We ran r²SCAN+rVV10 on the band of the bend of OH bonded to Si (mixed with the Si-O stretch of OH bonded to Si; bend of OH bonded to Hf and Si; the higher in wavenumber of 2 such; one mode per cell) at the reacting site after the step Hf-O-H* + AlMe3 → Hf-O-AlMe2* + CH4 (earlier: HfCl4 binds at O-H and loses Cl as HCl, then H2O replaces the grafted group's Cl with OH, releasing HCl (three times)) on α-cristobalite SiO2(101) with 4.9 single silanols per nm² (1.6 nm² cell) (remark: such values missed their lab check in r2SCAN+rVV10; the product may have lower forms) and found that its harmonic wavenumber is 1015 cm-1.

When gaseous CrO2(OH)(OiPr) (name: hydroxo(isopropoxo)dioxochromium) is calculated with G0W0@ωB97X-D3(BJ)//ωB97X-D3(BJ) (remark: not checked against measurements), the electron binding energy of occupied level 19, numbered downward from the highest with degenerate levels taken together is 23.0 eV, the electron binding energy of occupied level 20, numbered downward from the highest with degenerate levels taken together is 25.0 eV, the electron binding energy of occupied level 21, numbered downward from the highest with degenerate levels taken together is 28.8 eV and the electron binding energy of occupied level 22, numbered downward from the highest with degenerate levels taken together is 31.0 eV.

When an O vacancy with added 2 F near the interface of La-doped HfO2/SiO2 on Si(001) (at 0.2 Å from interface 2 into a-HfO₂ (first SiO₂/a-HfO₂ interface)) is calculated with HSE (remark: one site in one model), the total spin moment in charge state 0 is 0.00 μ_B.

We ran LAK on r²SCAN geometries on an O atom (bonded to 2 Ga; 3.96 Å from the defect) at interstitial H (charge +1; as a hydroxyl; nearest metals Ga at 2.5 Å, Ga at 2.5 Å, Ga at 2.8 Å, Ga at 2.9 Å and Ga at 3.2 Å) in amorphous-phase Ga₂O₃ (remark: such values missed their lab check; a learned potential made the glass; includes a lasting rearrangement of the glass; the sign means little, as η is near 1) and found that its C_Q(¹⁷O) is -5.09 MHz.

When a surface Ge atom (bonded to 3 Ge, and to I of the adsorbate; 1.7 Å below the adsorbate-free surface's top heavy atom) beside reacted SiH2I2 (split into H3IO2Si (with H2O2 from the slab, with no bond to the surface), H (on Ge) and I (on Ge)) on Ge(100)-(2×1), with one OH and one H on each dimer, and every OH on the same side of the row (coverage 0.78 per nm²) is calculated with r²SCAN+rVV10 (remark: other products may be lower), the min. Ge-Ge bond distance is 2.45 Å, the longest Ge–Ge bond length is 2.51 Å and the Ge(surface)-I(adsorbate) bond distance is 2.59 Å.

When nitrogen substituting for oxygen together with added fluorine near the amorphous HfO₂/amorphous In₂O₃ interface (depth in a-In₂O₃ = 5.5 Å, relative to interface 1) is calculated with r²SCAN (remark: one site in one model; includes a wider rearrangement of the stack; a lower state of another sort isn't counted; an unsure charge correction; its depth differs with its charge; not checked against measurements), the detachment energy of fluorine as a free atom, with the charge state staying at +5 is 2.53 eV and the binding energy of F relative to a free F atom (positive if bound), Fermi level at the CBM of amorphous In₂O₃ is 3.60 eV.

When Al(CH₃)₂Cl* → Al(CH₃)₂* + Cl* on Al-terminated RuAl(100) with 14.9 Al/nm² preadsorbed (supercell area of 1.07 nm²) is calculated with RPBE//rev-vdW-DF2 (remark: the layer is metastable), the activation energy (E_a) relative to the adsorbed reactant state is 0.21 eV, the apparent activation barrier, referenced to the gas-phase reactant is -0.32 eV and the E_TS(covered) − E_TS(clean), both relative to the gas phase is 0.09 eV.

When the surface reaction SiIN(C(CH₃)(NCH(CH₃)₂))(CH(CH₃)₂)(ads) → iPr-amd(ads) + SiI(ads) on the Co/Si termination of CoSi₂(110) (iPr-amd: N,N'-diisopropylacetamidinate) is calculated with harmonic transition-state theory on r²SCAN+rVV10//rev-vdW-DF2 (remark: the same calculation in rev-vdW-DF2 missed its lab check on barriers; no saddle, as the path falls straight to the products), the log10 of the forward rate constant in s⁻¹ at 200 °C is 8.4, the log10 of the forward rate constant in s⁻¹ at 300 °C is 9.0, the log10 of the forward rate constant in s⁻¹ at 400 °C is 9.4 and the base-10 logarithm of the per-site reverse rate constant in s⁻¹ at 300 °C and unit coverages is 1.1.

We ran r²SCAN on HSE06 geometries on Fe on Ga's site next to Sc on Ga's site in wurtzite GaN (space group P63mc) (charge +1, spin 2, about C1 symmetry, nucleus: N with 1 Fe at 1.94 Å and 3 Ga at 1.96 to 1.97 Å, 1.94 Å from the atom with the most spin, mean of 2 alike) and found that its ¹⁴N quadrupole coupling constant e²qQ/h is -0.81 MHz and its Voronoi spin population of the atom is 0.178 electrons.

We ran LAK on r²SCAN geometries on an In atom (bonded to 7 O; to 6 O without the defect; 3.46 Å from the defect) at an O vacancy (charge +2; the missing O was bonded to 1 In, 1 Ga and 1 Zn; nearest metals In at 2.2 Å, Ga at 2.5 Å, Zn at 2.7 Å, Zn at 2.7 Å and In at 3.5 Å) in amorphous oxide with a metal composition of In:Ga:Zn = 3:2:1 (remark: such values missed their lab check, which had only other elements; a learned potential made the glass) and found that its quadrupole coupling constant C_Q of ¹¹⁵In is 134 MHz.

When the band of the symmetric N-C stretch of CH3 bonded to N (one mode per cell) at the reacting site after the step SiMe3(NMe2) → SiMe3* + NMe2* on clean Rh(111) (1.0 nm² surface cell) is calculated with r²SCAN+rVV10 (remark: such values missed their lab check in r2SCAN+rVV10; the product may have lower forms), the harmonic wavenumber is 918 cm-1 and the harmonic wavenumber after deuteration (H → D) is 801 cm-1.

We ran r²SCAN on an unsupported 0.2-nm-thick nanosheet with (112̄0) faces, made of Cu₂Al₃ (space group P3̄m1) (conduction along [0001] at 300 K, thickness of 1 atomic plane) (remark: not checked against measurements) and found that its width-normalized ballistic conductance at ΔE_F = -0.2 eV is 3.84 G₀/nm, its width-normalized ballistic conductance at ΔE_F = -0.1 eV is 3.79 G₀/nm, its width-normalized ballistic conductance at ΔE_F = +0.1 eV is 2.79 G₀/nm and its width-normalized ballistic conductance at ΔE_F = +0.2 eV is 2.26 G₀/nm.